Simulation summary

With revTPSS, we obtain for a sheet of W2SeTe3 [P21/m] (1 layer) (remark: doubtful) an ionisation energy of 5.00 eV. Calculations on a (11-20) slab of MgHfAs2 [R3m, no. 160] (5.7-Å-thick slab) with r²SCAN yield an ionisation energy of 4.59 eV. With r²SCAN, we obtain for a (311) slab of K2Pt [Fm-3m, no. 225] (11.3-Å-thick slab) an ionisation energy of 2.82 eV. With rev-vdW-DF2, we obtain for a two-dimensional (2D) nanosheet of LiO2Cl [P4_2/ncm, no. 138] (2L) an ionisation energy of 5.01 eV. With r²SCAN, we obtain for the (010) surface of K2BaCd2Te4 [C2/m] (6.9 Å film) an ionisation energy of 3.26 eV. Calculations on a (001) slab of TlI3 (thallium(I) triiodide) [Pnma, no. 62] (9.6-Å-thick slab) with optPBE-vdW yield an ionisation energy of 6.31 eV. With r²SCAN, we obtain for the (100) surface of HfZrSn2S8 [I-4m2] (12.5 Å film) an ionisation energy of 6.26 eV. With HSE, we obtain for the (100) surface of ZrNbNO3 [P21] (14.9 Å film) an ionisation energy of 7.78 eV. Calculations on a (110) slab of Rb2KOCl [Cmcm, no. 63] (3.9-Å-thick slab) with r²SCAN yield an ionisation energy of 1.95 eV. With r²SCAN, we obtain for a (111) slab of antifluorite magnesium methanide (15.7-Å-thick slab) an ionisation energy of 3.01 eV. With SG4, we obtain for a (010) slab of ScTaCo2Bi2 [Pmn2_1, no. 31] (8.6-Å-thick slab) an ionisation energy of 4.08 eV. With HISS, we obtain for a (110) slab of Cs5F4Cl [C2/m, no. 12] (8.1-Å-thick slab) an ionisation energy of 6.75 eV. With HSEsol, we obtain for a (100) slab of NaLiSeO4 [I-4, no. 82] (13.2-Å-thick slab) an ionisation energy of 8.74 eV. With WC, we obtain for a (001) slab of anticotunnite lithia (8.7-Å-thick slab) an ionisation energy of 3.79 eV. With GGA-PBEsol, we obtain for a (001) slab of ScMoO4F [C2/m, no. 12] (14.8-Å-thick slab) an ionisation energy of 8.93 eV. Calculations on a (110) slab of BaZrF6 (barium fluorozirconate) [Cmme, no. 67] (6.3-Å-thick slab) with r2SCAN+D3(BJ)-ATM yield an ionisation energy of 8.64 eV. With GGA-PBEsol, we obtain for the (110) surface of InBN2 [I-42d] (4.8 Å film) an ionisation energy of 4.74 eV. With GGA-PBEsol, we obtain for a (11-20) slab of MgBeSe2 [P3m1, no. 156] (7.8-Å-thick slab) an ionisation energy of 5.99 eV. Calculations on O substituting for S (OS) in a sheet of BiSF (with 14.3% oxygen) with r²SCAN (remark: doubtful) yield an ionisation energy of 7.26 eV. Calculations on a two-dimensional (2D) nanosheet of SbSeCl [C2/m, no. 12] (4L) with r2SCAN+D3(BJ) yield an ionisation energy of 6.04 eV. With GGA-PBEsol, we obtain for a (110) slab of BaAs2Te2Se6 [P-1, no. 2] (8.6-Å-thick slab) an ionisation energy of 4.85 eV. Calculations on a (100) slab of TiSiO4 (titanium orthosilicate) [P-42_1m, no. 113] (6.6-Å-thick slab) with TM yield an ionisation energy of 7.71 eV. With GGA-PBEsol, we obtain for the (010) surface of ScO2 [C2/m] (5.0 Å film) an ionisation energy of 4.34 eV. Calculations on a (11-20) slab of MgY2GeO6 [R-3, no. 148] (8.1-Å-thick slab) with HISS yield an ionisation energy of 7.90 eV.